DFT results

crystal	space group	functional	cell volume per atom [Å³/atom]
rhombohedral Sc8As4PS3	R-3m	DFT-r2SCAN	19